At the DFT-r2SCAN level, triclinic RbAsCl3F [P1, no. 1] shows a formation energy from the elements of -1.62 eV/atom.

At the DFT-r2SCAN level, In4AlN3Sb2 [Imm2] shows a formation energy from the elements of -0.09 eV/atom.

At the DFT-r2SCAN level, orthorhombic La2PdZn [Amm2, no. 38] shows a formation energy from the elements of -0.56 eV/atom.

According to r2SCAN+SOC, orthorhombic Ta2NbB4 [Immm, no. 71] has a formation energy from the elements of -0.84 eV/atom.

According to LAK, rhombohedral Hf2Ti3Rh [R-3m, no. 166] (remark: doubtful: it includes the strain energy of another functional's geometry) has a formation energy from the elements of -0.31 eV/atom.

According to DFT-r2SCAN, monoclinic ZrNbSi2O7 [C2, no. 5] (remark: doubtful: a missing or small moment may come from starting with too little spin, or none) has a formation energy from the elements of -2.86 eV/atom.

At the DFT (LDA) level, rhombohedral BaIr2Cd [R-3m, no. 166] shows a formation energy from the elements of -0.02 eV/atom.

At the rVV10 level, rhombohedral Bi2SSe2 [R-3m, no. 166] shows a formation energy from the elements of -0.43 eV/atom.

At the DFT-r2SCAN level, Nb8Ir [I4/mmm] shows a formation energy from the elements of -0.21 eV/atom.

According to LAK, orthorhombic Cs2AuSb [Cmcm, no. 63] has a formation energy from the elements of -0.69 eV/atom.

According to DFT-PBEsol, ScInOSe2 [P4/nmm] has a formation energy from the elements of -1.67 eV/atom.

At the DFT-r2SCAN level, Au2CdSiS4 [Pmn21] shows a formation energy from the elements of -0.45 eV/atom.

According to SG4, cubic TiPtCu4 [F-43m, no. 216] has a formation energy from the elements of -0.28 eV/atom.

According to DFT-HSE06, rhombohedral Li3WO3F3 [R3, no. 146] has a formation energy from the elements of -2.65 eV/atom.

At the DFT (LDA) level, rhombohedral BaSrICl3 [R3m, no. 160] (remark: doubtful: it includes the strain energy of another functional's geometry) shows a formation energy from the elements of -2.55 eV/atom.

According to DFT-r2SCAN, orthorhombic BaCuZn2Ga [Imm2, no. 44] has a formation energy from the elements of -0.22 eV/atom.

According to DFT-PBEsol, AuCu4In2Sn [Pmm2] has a formation energy from the elements of 0.05 eV/atom.

According to RPA@r2SCAN, SnSi5P6 [Cm] has a formation energy from the elements of -0.12 eV/atom.

According to DFT-r2SCAN, monoclinic Mg6SSe2Te3 [Pm, no. 6] has a formation energy from the elements of -1.27 eV/atom.

At the DFT-PBEsol level, rhombohedral HgRhF6 [R-3, no. 148] shows a formation energy from the elements of -1.47 eV/atom.

According to DFT-PBEsol, triclinic RbCdBiBr3Cl3 [P1, no. 1] has a formation energy from the elements of -1.24 eV/atom.

At the DFT-r2SCAN level, trigonal Cd3Se2Te [P3m1, no. 156] shows a formation energy from the elements of -0.68 eV/atom.

At the DFT (LDA) level, orthorhombic HfGeSi2O8 [Immm, no. 71] shows a formation energy from the elements of -2.86 eV/atom.

At the DFT-r2SCAN level, orthorhombic Cd2HgMgTe4 [Pmm2, no. 25] shows a formation energy from the elements of -0.59 eV/atom.

According to DFT-PBEsol, Ga4NP2As [Amm2] has a formation energy from the elements of -0.23 eV/atom.

At the DFT (LDA) level, cubic VOs [Pm-3m, no. 221] shows a formation energy from the elements of -0.22 eV/atom.

According to DFT-PBEsol, tetragonal Pd5GaSe [P4/mmm, no. 123] has a formation energy from the elements of -0.39 eV/atom.

At the DFT-r2SCAN level, tetragonal Mg2NbZn3 [P4/mmm, no. 123] shows a formation energy from the elements of -0.06 eV/atom.

According to DFT-PBEsol, W2TiCr3 [Amm2] has a formation energy from the elements of 0.01 eV/atom.

At the SevenNet-0 (machine-learned potential) level, LaScAu2O6 [P2/m] shows a formation energy from the elements of -1.76 eV/atom.

At the PET-OMAD-S (machine-learned potential) level, rhombohedral BaPtZnIn [R3m, no. 160] shows a formation energy from the elements of -0.51 eV/atom.

According to DFT-r2SCAN, trigonal Y2O2Se (yttrium oxyselenide) [P-3m1, no. 164] has a formation energy from the elements of -3.44 eV/atom.